First-principles data

| Compound | Space group | System | Functional | Remark | Result |
|---|---|---|---|---|---|
| ZnSn2O3 | P4mm | - | M06-SX | - | calculated E_g^dir 2.419 eV |
| K2CdSiTe4 | I-42m | - | HSE06 | - | calculated E_g^dir 1.932 eV |
| C7H5NO5 | P-1 | (001) biaxial strain, ε = -0.75% | HSE06+D3 | - | calculated E_g^dir 3.611 eV |
| MgHg2S3 | Cc | uniaxially strained by +2.4% along [010], zero transverse strain | PBEsol | - | calculated E_g^dir 0.543 eV |
| Pb4CdS2Se3 | R3m | - | HSE06 | - | calculated E_g^dir 0.900 eV |
| C12Cl8N4S2 | C2/m | at 2 GPa | rVV10 | doubtful: the gap is so narrow that the bands may be crossed or inverted | calculated E_g^dir 0.064 eV |
| CaRuO4 | I41/amd | - | r²SCANh | - | calculated E_g^dir 2.187 eV; maximum spin magnetic moment on a single atom 1.104 μ_B; median energy of optical transitions 6.899 eV |
| Hg2Be3Se3Te2 | Cm | uniaxially strained by +1% along [010] | HSE06 | - | calculated E_g^dir 1.445 eV; total energy per atom referenced to zero strain 0.528 meV atom⁻¹; uniaxial tensile stress (negative in compression) 0.718 GPa |
| orthorhombic AgCNS | Pnnm | - | HSE06 | - | calculated E_g^dir 3.468 eV; median energy of optical transitions 8.134 eV |
| CaSiP2O8 | C2/c | -1.2% uniaxial strain along [001] | HSE06 | - | calculated E_g^dir 8.008 eV |
| PbSnTe2 | P4/mmm | (001) biaxial strain, ε = -2.25% | N12-SX | - | calculated E_g^dir 0.200 eV |
| SrLaAgSe3 | C2/m | (010) biaxial strain, ε = +1.5% | PBEsol+D3(BJ) | - | calculated E_g^dir 0.912 eV |